DFT results

5-layer stack of BN in Ab Ca Ac Cb Bc stacking, sites lettered from the bottom, anions in capitals | DFT-LDA (remark: not checked against measurements) | vacuum-aligned VBM (upper-side vacuum) -6.001 eV | CBM energy referenced to the top-surface vacuum level -1.956 eV